Ti2TaMoNb2C6 (space group C2) (-1% biaxial strain in the (001) plane) was studied in r2SCAN meta-GGA, where its volume equals 10.6 Å3/atom.

Within r²SCAN+rVV10, NbMoS2Se2 (space group P-6m2, No. 187) is found to have a volume of 20.1 Å3/atom.

GeSi8C (space group R3m, No. 160) was studied in SG4, where its volume equals 18.1 Å3/atom.

Within r²SCAN+D3(BJ)-ATM, FrLuSe2 (space group R-3m, No. 166) is found to have a volume of 31.6 Å3/atom.

iodine(I) bromide (IBr) (space group Cmcm, No. 63) was studied in HSE06+D3(BJ), where its volume equals 35.7 Å3/atom.

Within PET-OMat-S (machine-learned potential), In3GaSbAs3 (space group Amm2, No. 38) is found to have a volume of 29.7 Å3/atom.

Within GGA-PBEsol, La2NiZn (space group Amm2, No. 38) (external pressure of 1.5 GPa) is found to have a volume of 23.3 Å3/atom.

Within DFT-LDA, Te2As2Se (space group C2/m, No. 12) is found to have a volume of 25.5 Å3/atom.